Computed values

compound & symmetry & case & method & lowest optical phonon at the zone centre (negative if imaginary) [cm⁻¹] \\
\hline
ordered AlP0.75As0.25 & P-4m2 & -1% biaxial strain in the (001) plane & r2SCAN & 101.8 \\
SrHfPt2 & P4/mmm & - & SevenNet-l3i5 (machine-learned potential) & 52.53 \\
AuPbBi & P3m1 & - & PET-OMat-S (machine-learned potential) & 65.20 \\
SrZrAg2Zn2 & P-3m1 & - & HSE06 & 71.49 \\